Computed values

Q: What does RPBE//rev-vdW-DF2 give for chd* → cyclo[CH2CHCHCHCHCH]* + H* on Ru(0001) at a C2H5 precoverage of 4.9 nm⁻² (1.02 nm² cell, chd: 1,3-cyclohexadiene) (remark: the layer has a lower arrangement that the search missed; the layer rearranges into a higher form than its reference, and a lower one may exist; the search may have missed a lower arrangement of the layer; the reactant is unbound in this method, so this means little)?
A: The E_TS − E_IS, with the adsorbed reactant as initial state is 0.35 eV.

Task: estimate the r2SCAN molecular dynamics result for the recoil ejection of Cl from the surface of rearranged form of amorphous InGaZnO4 with OH, then modified (added HCl: 1.7 per nm²) (kick along the outward normal to the Cl atom, which has 1 Cl-Ga bond to the surface and is outermost, 1.16 nm² cell at 0 K, one trajectory after a recoil of 5.369 eV) (remark: a learned potential made the glass).
Answer: potential energy gain after 10.3 fs 0.78 eV, potential energy gain after 20.8 fs 1.82 eV, potential energy gain after 32.8 fs 2.69 eV, potential energy gain after 47.8 fs 3.42 eV, potential energy gain after 65.8 fs 3.92 eV and potential energy gain after 86.8 fs 4.23 eV

Task: estimate the r2SCAN+rVV10 result for the reaction Zr(NMe3)* + NMe3(g) → Zr(NMe3)2* at the added Zr atom (originally bonded to 6 F) on β-ZrF4(100) with one ZrF4 adunit (1.54 nm² cell) (remark: not checked against measurements).
Answer: ΔE_rxn for the ligand-uptake step -1.18 eV

Q: What does r2SCAN give for a Si dangling bond (backed by three Si) with added Br near the interface of SiO2 on Si0.75Ge0.25(001) strained to Si (0.8 Å into the Si0.75Ge0.25 from interface 2) (remark: one site in one model; the site was built around H, so may be tight; a lower structure may be missing; not checked against measurements)?
A: The passivation energy ΔE_pass w.r.t. molecular Br2 at E_F − E_VBM = E_g/2 in Si0.75Ge0.25 (< 0 if exothermic) is -1.42 eV and the passivation energy E_pass (HBr in, 1/2 H2 out, negative = exothermic) at midgap Fermi level of Si0.75Ge0.25 is -0.89 eV.

Task: estimate the r2SCAN+rVV10 result for the reaction As-Se + HCl → As-Cl + H-Se of one molecule with one As-Se bond in As2Se3 glass (at one 2.4 Å bond picked as typical, with the attacked As bonded to 3 Se, and the leaving Se to 1 Se and 1 As at an angle of 97° to the bond, with the molecule beside it, before it reacts) (remark: a learned potential made the glass).
Answer: distance between the attacked As and the leaving Se 2.40 Å, internuclear distance r between the attacked arsenic and the chlorine of the attacking molecule 5.43 Å, Cl–H distance (Cl from the molecule, H the transferred atom) 1.34 Å and Se···H distance (leaving atom to transferred atom) 4.39 Å

Task: estimate the PBEsol on HSE06 geometries result for a Mo substitutional on Zr in monoclinic zirconia (charge 0, spin 1, about C1 symmetry, nucleus: Zr with 7 O at 2.06 to 2.26 Å, 3.45 Å from the atom with the most spin) (remark: not checked against measurements).
Answer: C_Q(⁹¹Zr) -22.0 MHz

Q: What does r2SCAN ΔSCF on r2SCAN+rVV10 geometries give for a C atom (in C7H9Ru; bonded to 3 C and Ru) of the adsorbed product of the step Ru(EtCp)2 → Ru(EtCp)* + EtCp* on (2×2) phase of fcc-site O on Ir(111) at 1/4 ML coverage (coverage 0.98 per nm²) (remark: not checked against measurements; the product may have lower forms)?
A: The core-level C 1s binding-energy shift (relative to C bonded to 3 C and Ru in gaseous Ru(EtCp)2, after adding the adsorbate-free surface's work function) is 0.42 eV, the initial-state part of the C 1s shift (relative to C bonded to 3 C and Ru in gaseous Ru(EtCp)2, after adding the adsorbate-free surface's work function) is 2.39 eV and the final-state (screening) part of the C 1s shift (relative to C bonded to 3 C and Ru in gaseous Ru(EtCp)2, after adding the adsorbate-free surface's work function) is -1.97 eV.

Q: What does LAK on r2SCAN geometries give for Ti-doped ZnO (P63mc, 6.25% of Zn sites substituted, 2.6×10²¹ cm⁻³) (periodic array of neutral dopants, at the undoped r2SCAN lattice, site symmetry m, no spin-orbit coupling) (remark: not checked against measurements; another form is close in energy, and other methods may prefer it)?
A: The Ē(third-lowest majority-spin Ti d level, CB) − E_VBM is 4.60 eV, the bottom of the third-lowest majority-spin Ti d level in the conduction band (above the valence band edge) is 3.55 eV, the top of the third-lowest majority-spin Ti d level in the conduction band (above the valence band edge) is 5.43 eV, the filling of the third-lowest majority-spin Ti d level in the conduction band is 0.0 % and the share on Ti of the third-lowest majority-spin Ti d level in the conduction band is 62 %.

Q: What does HSE06//r2SCAN+rVV10 give for the reaction F(g) → F(surface) on initially unpassivated 4H-SiC(11-20) with 22.4 nm⁻² adsorbed F (1.07 nm² cell) (remark: r2SCAN+rVV10 missed its lab check on metals; a rebuilt layer, which a real surface needn't reach)?
A: The coverage-averaged reaction energy, 0 → this coverage is -4.82 eV.

Q: What does r2SCAN give for an O atom (bonded to 4 In; 3.64 Å from the defect) at an O vacancy (charge +2; the missing O was bonded to 4 In; nearest metals In at 2.1 Å, In at 2.1 Å, In at 2.6 Å, In at 3.0 Å and In at 3.5 Å) in In2O3 in the amorphous phase (remark: such values missed their lab check; a learned potential made the glass)?
A: The ¹⁷O QCC (C_Q) is 5.06 MHz and the electric field gradient asymmetry parameter is 0.36.

Q: What does r2SCAN give for an O atom (bonded to 1 In, 1 Ga and 1 Zn; 2.69 Å from the defect) at an O vacancy with one H 2.2 Å away (charge -1; as H on metal; the missing O was bonded to 1 Ga and 2 Zn; the metals nearest to the vacant site are In at 1.6 Å, In at 1.8 Å, Ga at 2.5 Å, Zn at 2.6 Å and Zn at 3.2 Å) in amorphous In-Ga-Zn-O (In:Ga:Zn = 2:1:3) (remark: not checked against measurements; a learned potential made the glass; the structure isn't a minimum in HSE06; metals trap two of the electrons, and in HSE06 such forms are almost never as stable as charge +1; includes a lasting rearrangement of the glass; without the cell's charged background, about 0.2 eV higher per unit of positive charge; with the core hole its sign may differ)?
A: The initial-state O 1s core-level shift (CLS) from the mean O binding energy in the defect-free film is -0.30 eV and the initial-state chemical shift of the O 1s XPS binding energy from the same atom's defect-free value is -0.07 eV.

Task: estimate the G0W0@ωB97X-D3(BJ)//ωB97X-D3(BJ) result for gaseous ZrO2 (name: zirconium dioxide) (remark: not checked against measurements).
Answer: binding energy of the occupied level numbered 7 from the HOMO, degenerate sets counted once 25.2 eV and binding energy of the occupied level numbered 8 from the HOMO, degenerate sets counted once 37.2 eV

Task: estimate the DD-PBE0 on HSE06 geometries result for a La–Mg defect pair (La_Hf–Mg_Hf) in hafnium oxide (HfO2) (Pca21) (charge 0, spin 1/2, about C1 symmetry, nucleus: Mg with 7 O at 2.00 to 2.46 Å, part of the defect, 2.46 Å from the atom with the most spin) (remark: the electron may be partly the host's own; the isotropic part lacks core polarization).
Answer: ²⁵Mg isotropic hyperfine coupling constant 0.74 MHz and b(²⁵Mg) = (A∥ − a)/2 -0.23 MHz

Task: estimate the RPBE//rev-vdW-DF2 result for the reaction Al(N(CH3)2)Cl* → Al(N(CH3)2)* + Cl* on Al/Cu-terminated η2-CuAl(001) (axes b < c < a) (remark: this method puts whole depositions too far uphill).
Answer: ΔE_rxn (species adsorbed separately) 0.27 eV

Q: What does HSE06 give for an Ag substitutional on Ga in zinc-blende gallium arsenide (charge -1, spin 1/2, about C1 symmetry, nucleus: As with 3 Ga at 2.40 to 2.43 Å and 1 Ag at 2.51 Å, 4.09 Å from the atom with the most spin) (remark: sensitive to the k-mesh)?
A: The arsenic-75 quadrupolar coupling constant C_Q is -79.7 MHz, the asymmetry parameter η is 0.19, the atomic spin population (Voronoi partitioning) is 0.054 electrons, the N_s↑ − N_s↓ in the atom's PAW sphere is 0.001 electrons, the PAW-sphere p spin population of the atom is 0.029 electrons and the d contribution to the site's PAW-sphere spin magnetisation is 0.001 electrons.

Q: What does r2SCAN+rVV10 on r2SCAN geometries give for an added tungsten atom in amorphous SiO2 of normal density made by bond switching (charge +3, Fermi level at mid-gap, mean over cells' lowest sites) (remark: not checked against measurements; the glass is a bond-switching model)?
A: The dissolution energy relative to bulk W is 9.42 eV and the solution energy relative to a free tungsten atom is 1.07 eV.